Computed values

Y2SH4 (No. 166) by DFT-PBEsol -> θD from the mean sound velocity 564.7 K
copper niobium antimonide (CuNb2Sb3) (No. 115) by DFT (LDA) -> enthalpy of formation -0.23 eV atom⁻¹
ordered AlP0.6As0.4 (No. 5) by DFT (LDA) (remark: doubtful) -> effective mass of electrons 0.32 mₑ
cubic perovskite FeSrO3 (No. 221), [001] axis strained uniaxially by +3% by TM -> cell volume per atom 11.3 Å³/atom
TiSn2Se4Te2 (No. 12), at p = 4.5 GPa by rVV10 -> maximum distance from Te to its first-shell neighbors 2.915 angstrom, volumetric strain -11.79 %
ordered GaP0.2As0.2Sb0.6 (No. 160) by r²SCAN+D4 (remark: doubtful: it includes the strain energy of another functional's geometry) -> enthalpy of formation -0.25 eV atom⁻¹
titanium hafnium antimonide (TiHfSb) (No. 139) by PET-MAD-S 1.6 (machine-learned potential) -> wavenumber of the lowest-lying optical phonon at the Brillouin zone centre (negative if imaginary) 73.62 cm-1
intermetallic ZrGa2 (No. 191) by BEEF-vdW -> enthalpy of formation -0.44 eV atom⁻¹
Au6As2O6SeS (No. 146) by DFT-PBEsol -> harmonic average of the effective mass of holes over crystal directions 0.879 mₑ
sodium lead zinc fluoride (Na2PbZnF6) (No. 225) by DFT-r2SCAN -> wavenumber of the lowest-lying optical phonon at the Brillouin zone centre (negative if imaginary) -138.2 cm-1, relative permittivity εr (electronic contribution, averaged over directions) 2.353, n∞ (orientational average) 1.534, optical birefringence (extraordinary minus ordinary) 0.000
TiIrSi2 (Pmc21) by PET-OMat-S (machine-learned potential) -> wavenumber of the lowest-lying optical phonon at the Brillouin zone centre (negative if imaginary) 67.47 cm-1
Na3AgBr3I (Cm) by DFT-r2SCAN -> static k value 4.3
zirconium niobium nickel silicide (ZrNbNiSi3) (No. 38) by DFT-PBEsol -> bulk modulus B 151 GPa
purple plague (AuAl2) (Fm-3m), +2.4% biaxial strain in the (001) plane, other dimensions held by DFT-HSE06 -> wavenumber of the lowest-lying optical phonon at the Brillouin zone centre (negative if imaginary) 203.7 cm-1
SrCF (No. 12) by DFT-PBEsol -> theoretical energy gap 3.45 eV
CaC2-type BaO2, +3.6% shear deformation between [001] and [110] by HSE06+BSE -> binding energy of the lowest Q = 0 exciton 0.900 eV, refractive index at 589 nm including excitonic effects 1.914; vs observed: unstrained BaO2 (I4/mmm): refractive index = 1.775 (at 589 nm, middle principal value)
RbAgSnCl6 (P312), on the lattice of CsAgSnCl6 by PET-OMat-S (machine-learned potential) -> wavenumber of the lowest-lying optical phonon at the Brillouin zone centre (negative if imaginary) 24.63 cm-1
rhombohedral graphite (C) (R-3m), at 2 GPa by vdW-DF3-opt1 -> theoretical energy gap 0.00 eV; vs observed: C (diamond, Fd-3m) at ambient pressure: band gap = 5.5 eV (bulk)
intermetallic HfTiZnCu (No. 99) by DFT (LDA) -> enthalpy of formation -0.14 eV atom⁻¹
barium zinc silicide (Ba2ZnSi) (No. 38) by DFT-PBEsol (remark: without LO-TO splitting) -> highest phonon wavenumber at q = 0 (without LO–TO splitting) 247 cm-1
WMoSn (I4/mmm), at 1.5 GPa by DFT-r2SCAN -> cell volume per atom 18.5 Å³/atom
Ge2STe (Cm), +1.5% biaxial strain in the (100) plane by SevenNet-l3i5 (machine-learned potential) (remark: doubtful: it relaxed to a cell whose proportions differ from the given one's by over 8%) -> energy relative to the unstrained structure 2.254 meV atom⁻¹, avg. in-plane stress (+ = tension) 0.970 GPa
magnesium indium aluminum oxide (MgInAlO4) (No. 74) by DFT-PBEsol -> transverse acoustic velocity vT in polycrystalline form 3.935 km/s, θD from the mean sound velocity 585.0 K
gold lanthanum oxide (AuLaO2) (No. 11) by DFT-HSE06 -> theoretical energy gap 3.76 eV